First-principles data

formula	symmetry	functional	result
K2Pt(IO3)6	R-3	DFT (r2SCAN)	number of 2p electrons per oxygen atom in filled states 4.9; occupied O 2p band centre relative to the VBM -2.62 eV
Zr6GeP2	P-62m	DFT (r2SCAN)	number of 4d electrons per zirconium atom in filled states 3.2; occupied Zr 4d band center relative to the Fermi level -2.08 eV; number of 4s electrons per germanium atom in filled states 1.3; occupied Ge 4s band center relative to the Fermi level -9.41 eV; number of 4p electrons per germanium atom in filled states 3.0; occupied Ge 4p band center relative to the Fermi level -3.23 eV
BiMnSe3	P21/m	r2SCAN+rVV10	number of 6s electrons per bismuth atom in filled states 2.0; occupied Bi 6s band center relative to the Fermi level -10.79 eV; number of 6p electrons per bismuth atom in filled states 2.3; number of 3d electrons per manganese atom in filled states 5.3; occupied Mn 3d band center relative to the Fermi level -3.54 eV; number of 4p electrons per selenium atom in filled states 4.6
Rb2SiP4O13	P-1	DFT (r2SCAN)	number of 2p electrons per oxygen atom in filled states 5.0; occupied O 2p band centre relative to the VBM -3.01 eV
Sc5MgNi4	P4/mmm	DFT (r2SCAN)	number of 3d electrons per scandium atom in filled states 2.0; occupied Sc 3d band center relative to the Fermi level -2.02 eV; number of 3d electrons per nickel atom in filled states 8.9; occupied Ni 3d band center relative to the Fermi level -2.15 eV
Al2Au2Sr	I4/mmm	DFT (r2SCAN)	number of 5d electrons per gold atom in filled states 9.7; occupied Au 5d band center relative to the Fermi level -5.23 eV; number of 3p electrons per aluminum atom in filled states 2.6; occupied Al 3p band center relative to the Fermi level -2.90 eV
PaCe3Sr4N8	R-3m	DFT (r2SCAN)	number of 5f electrons per protactinium atom in filled states 1.4; occupied Pa 5f band center relative to the Fermi level -2.39 eV; number of 2p electrons per nitrogen atom in filled states 4.2; occupied N 2p band center relative to the Fermi level -2.66 eV
Ti2TaAuC	P4/mmm	DFT (r2SCAN)	number of 3d electrons per titanium atom in filled states 2.8; occupied Ti 3d band center relative to the Fermi level -2.20 eV; number of 5d electrons per tantalum atom in filled states 4.0; occupied Ta 5d band center relative to the Fermi level -2.84 eV; number of 5d electrons per gold atom in filled states 9.5; occupied Au 5d band center relative to the Fermi level -5.18 eV